Crystal  Theory  Energy relative to the initial configuration [eV]
Si: the Si(001) surface with 1 C, 1 Ge and 1 H added, structure 1d4b38  Ours   (PBEsol)  -3.35